Simulation summary

DD-PBE0 predicts that an O vacancy in amorphous In-Zn oxide (In:Zn = 1:1) (162-atom sample no. 3, Fermi level at the conduction band minimum, against ½O2) (remark: a learned potential made the glass; not checked against measurements) has a lowest defect formation energy over all sites, charge state 0 of 2.28 eV.
r2SCAN meta-GGA predicts that an interfacial N dangling bond backed by two Al and one Ga, with H added, in Si$_3$N$_4$ on the polar faces of Al$_{0.25}$Ga$_{0.75}$N (interface 2 (Si$_3$N$_4$ on N-polar Al$_{0.25}$Ga$_{0.75}$N(000$\bar{1}$)), 1.0 Å into the Al$_{0.25}$Ga$_{0.75}$N) (remark: one site in one model; a lower structure may be missing; not checked against measurements) has a defect passivation energy with a reservoir of H$_2$ molecules and a mid-gap Fermi level in Al$_{0.25}$Ga$_{0.75}$N (negative for an exothermic reaction) of -1.92 eV.
PBE0-D3(BJ)/SMD//B3LYP-D4 predicts that aqueous-phase scission of the silicon–nitrogen bond in SiF$_3$-N(CH$_3$)SiH$_3$ (a molecular model for SiCN) by the OH⁻ ion (3 additional explicit water molecules, 1 M etchant, associative mechanism) (remark: this method missed its lab check) has a ΔG(separated reactants → product complex) at 25 °C of -91.2 kJ mol⁻¹.
optB88-vdW on rev-vdW-DF2 geometries predicts that an ordered monolayer of the phosphonic acid C6H2F5O3P (R-PO(OH)2 → RPO3H* + ½ H2, R = pentafluorophenyl) on clean NiAl(110) surface (surface density 2.89 molecules per nm², 1 in each cell) (remark: not checked against measurements) has a monolayer formation energy per molecule from the uncoated substrate and the vapor (negative values favorable) of -2.86 eV.
HSE06 on r2SCAN geometries gives Tl_Si at the 90° Shockley partial in cubic silicon in Fd$\bar{3}$m, No. 227 (Burgers vector 1/6⟨112⟩, line along ⟨110⟩, glide plane (111), core structure: glide set, with the double-period reconstruction, one defect per 15.4 Å of line) (remark: the same calculation in r2SCAN missed its lab check) a defect–dislocation interaction energy, attraction counted as positive, Fermi energy 0.09 eV above the valence band edge of 0.80 eV and a defect–dislocation interaction energy, attraction counted as positive, Fermi energy 0.97 eV above the valence band edge of 0.79 eV.
r2SCAN+rVV10 predicts that a slab model of the orthorhombic Pbcn ZrO$_2$ (111) surface (free-standing, 5 cation layers) (both surfaces with 2 × (2 F in place of one O) per 48 Å² cell each, indexed to a 5.0 Å × 5.6 Å × 5.2 Å cell) (remark: not checked against measurements; the Pbcn crystal isn't quite a minimum; the bare film is only metastable) has an E(products) − E(reactants) per O replaced by 2 F when the clean slab reacts with HF and liberates H$_2$O of -2.547 eV and a change in ionization potential relative to the bare film (from the bulk VBM, averaged over both surfaces) of 1.45 eV.
r2SCAN meta-GGA predicts that rhombohedral germanium telluride in R3m, No. 160 (polar rhombohedral, tensile loading along [2$\bar{1}$$\bar{1}$0] with the other five stress components relaxed) (remark: past the first instability in r2SCAN) has a separation of the germanium–tellurium neighbours most extended by the load at 20% applied tensile strain of 3.584 Å, a separation of the germanium–tellurium neighbours most extended by the load at 22.5% applied tensile strain of 3.670 Å, a separation of the germanium–tellurium neighbours most extended by the load at 25% applied tensile strain of 3.763 Å and a separation of the germanium–tellurium neighbours most extended by the load at 27.5% applied tensile strain of 3.862 Å.
PBEsol ΔSCF on r2SCAN+rVV10 geometries predicts that a C atom (bonded to 3 H and C; one of 2 alike) of intact adsorbed acetylacetone (enol) on fluorinated monoclinic HfO$_2$($\bar{1}$11) surface (18.3 F/nm²) (adsorption density 0.76 nm⁻²) (remark: not checked against measurements; the surface is metastable, as it has a lower form; a bond of the surface opens) has a ΔBE(C 1s) relative to the C bonded to 3 H and C in gaseous acacH, average of 2 such atoms of 1.17 eV.
HSE06-D3(BJ)//r2SCAN+rVV10 gives the reaction Zr(N2H4)* + N2H4(g) → Zr(N2H4)2* at a top Zr atom (originally bonded to 6 F; already out on the surface, 6.4 Å from its lattice site) on fluorinated m-ZrO$_2$($\bar{1}$11) with 18.0 F/nm² (rebuilt surface geometry, in-plane cell area 1.33 nm²) (remark: not checked against measurements; a state may be metastable; includes a rearrangement of the surface; the surface has many rebuilt forms, and lower ones may exist; the surface is metastable, as it has a lower form) a reaction energy of the ligand uptake step of -1.92 eV.
r2SCAN+rVV10 gives the reaction HfI2* + 2 F* → Hf vacancy + HfF2I2(g) at a top Hf atom (originally bonded to 6 F) on HfOF$_2$ in amorphous form (surface unit cell of 1.39 nm²) (remark: not checked against measurements; a state may be metastable; one site of one small amorphous model) an E$_{des}$ of the etch product of 2.75 eV.
HSE06 on r2SCAN geometries gives an O atom (bonded to 3 Ga at 1.85 to 1.90 Å) in amorphous Ga2O3 (defect-free, quenched sample 5) (remark: such values missed their lab check; a learned potential made the glass) a ¹⁷O quadrupolar coupling constant C_Q of 6.28 MHz.
r2SCAN ΔSCF on r2SCAN+rVV10 geometries predicts that a Si atom (in Cl2HSi; bonded to H and 2 Cl, and to Al of the surface) of reacted SiHCl3 (split into Cl2HSi (on Al) and Cl (on Al)) on adsorbate-free Al(111) (adsorption density 0.91 nm⁻²) (remark: not checked against measurements; other products may be lower) has a ΔBE(Si 2p3/2) vs. Si bonded to H and 3 Cl in SiHCl$_3$(g) (adsorbate-free surface work function added) of -4.42 eV, an initial-state part of the Si 2p3/2 shift (relative to Si bonded to H and 3 Cl in gaseous SiHCl3, after adding the adsorbate-free surface's work function) of -1.57 eV and a final-state (screening) part of the Si 2p3/2 shift (relative to Si bonded to H and 3 Cl in gaseous SiHCl3, after adding the adsorbate-free surface's work function) of -2.85 eV.
HISS predicts that N on O's site near the interface of amorphous SiO2 on amorphous InGaZnO4 (0.3 Å into the amorphous SiO2 from interface 1, at a site bonded to 1 In + 1 Si + 1 Zn) (remark: one site in one model; includes a wider rearrangement of the stack; not converged with the cell's size; the same calculation in HSE06 missed its lab check) has a (+1/-1) charge transition level above the VBM of amorphous InGaZnO$_4$ of 2.59 eV.
r2SCAN on HSE06 geometries gives Ir incorporated on the Zn sublattice (Ir$_{Zn}$) in zincite (zinc oxide) (charge +2, spin 1/2, about Cs symmetry, nucleus: Ir with 5 O at 1.92 to 2.07 Å, part of the defect and with the most spin) (remark: transition-metal guests' couplings missed their lab check; sensitive to the k-mesh; rough, as it's sensitive to the k-mesh; the orbital term is left out, and may be large; the isotropic part lacks core polarization; in a test radical the isotropic part was over 25% off the all-electron value) an anisotropic ¹⁹³Ir hyperfine constant b (A∥ = a + 2b) of -19.1 MHz.
r2SCAN+rVV10//rev-vdW-DF2 predicts that the reaction PtO(Cp)* → Pt(Cp)* + O* on Pt(111) (remark: this method puts whole depositions too far uphill; an adsorbate's ring lies on the surface, and has nearly left its metal) has a reaction energy with each species adsorbed separately of -0.26 eV.
G0W0@ωB97X-D3(BJ)//ωB97X-D3(BJ) predicts that gaseous P(SiH3)3 (name: tris(silyl)phosphine) has a binding energy of the occupied level numbered 7 from the HOMO, degenerate sets counted once of 18.0 eV.